Q: What does r2SCAN meta-GGA give for the (110) surface of Ca3SbO (space group Pm-3m)?
A: The surface energy γ is 0.37 J/m2.

Task: estimate the r2SCAN meta-GGA result for an orthorhombic In3BO6(101) slab (space group Pnma).
Answer: surface energy γ 1.05 J/m2

Task: estimate the r2SCAN+U result for a tetragonal BaLa2Fe2O7(111) slab (space group P42/mnm).
Answer: surface energy γ 1.13 J/m2

Q: What does r2SCAN meta-GGA give for an orthorhombic Fe3Al2Si4(114) slab (space group Cmcm) (spin-unpolarized)?
A: The surface energy γ is 2.01 J/m2.

Q: What does r2SCAN meta-GGA give for a tetragonal ZrPt5Al(111) slab (space group P4/mmm)?
A: The surface energy γ is 2.09 J/m2.

Task: estimate the r2SCAN meta-GGA result for a triclinic Cd21Se22S(011) slab (space group P-1).
Answer: surface energy γ 0.25 J/m2

Q: What does r2SCAN+rVV10 give for a cubic Mg2Hf3Se8(110) slab (space group P213)?
A: The surface energy γ is 0.59 J/m2.

Q: What does r2SCAN meta-GGA give for an orthorhombic Bi3TaO7(110) slab (space group C2221)?
A: The surface energy γ is 0.49 J/m2.

Task: estimate the r2SCAN meta-GGA result for the (0001) surface of Hf3CoIrCuInSb2 (space group P3m1) (no spin).
Answer: surface energy γ 1.68 J/m2

Q: What does r2SCAN+rVV10 give for the (011) surface of MnP-type PdSi (space group Pnma)?
A: The surface energy γ is 1.45 J/m2.

Task: estimate the r2SCAN meta-GGA result for a monoclinic Sr10As2Se7(105) slab (space group C2/m) (remark: may be polar).
Answer: surface energy γ 0.47 J/m2

Q: What does r2SCAN meta-GGA give for the (1-10) surface of Hf2ZrTa2FeOs6Ir3Al5 (space group P1) (no spin) (remark: may be polar)?
A: The surface energy γ is 3.04 J/m2.

Q: What does r2SCAN+rVV10 give for an orthorhombic HgZn2Te3(100) slab (space group Imm2)?
A: The surface energy γ is 0.37 J/m2.

Q: What does r2SCAN+U+rVV10 give for a tetragonal BiCu2O4(211) slab (space group I41/a)?
A: The surface energy γ is 1.11 J/m2.

Q: What does r2SCAN meta-GGA give for a triclinic Al2Ge2O7(-121) slab (space group P-1)?
A: The surface energy γ is 1.39 J/m2.

Task: estimate the r2SCAN meta-GGA result for the (110) surface of Nb4CoGa (space group P4/mcc) (no spin).
Answer: surface energy γ 2.61 J/m2

Task: estimate the r2SCAN meta-GGA result for an orthorhombic FeNiB2(001) slab (space group Amm2).
Answer: surface energy γ 2.23 J/m2

Q: What does r2SCAN meta-GGA give for the (110) surface of Mo3Zn2N (space group P4132)?
A: The surface energy γ is 2.27 J/m2.

Task: estimate the r2SCAN+rVV10 result for the (014) surface of K2PbSnIBrCl4 (space group P-1).
Answer: surface energy γ 0.24 J/m2

Task: estimate the r2SCAN meta-GGA result for a monoclinic Sr2CoTaO6(110) slab (space group Cm).
Answer: surface energy γ 0.99 J/m2

Q: What does r2SCAN meta-GGA give for the (110) surface of BaSr3Ga2Nb2O12 (space group P42/mcm)?
A: The surface energy γ is 1.43 J/m2.

Q: What does r2SCAN meta-GGA give for an orthorhombic WCoB3(150) slab (space group Cmcm) (spin-unpolarized)?
A: The surface energy γ is 1.66 J/m2.

Q: What does r2SCAN meta-GGA give for a hexagonal ZrMnGe(11-21) slab (space group P-62m)?
A: The surface energy γ is 1.72 J/m2.

Q: What does r2SCAN meta-GGA give for a trigonal Co7Ge2(10-10) slab (space group P-3m1)?
A: The surface energy γ is 2.11 J/m2.